In$_3$GaAl$_2$P$_6$ [P3m1, no. 156] by r2SCAN (remark: without LO-TO splitting) → top zone-centre optical mode 454 cm-1
NaAlSiSe$_4$ [I$\bar{4}$, no. 82], at the lattice parameters of AgAlSiSe$_4$ by HSE06 (remark: without LO-TO splitting) → top zone-centre optical mode 442 cm-1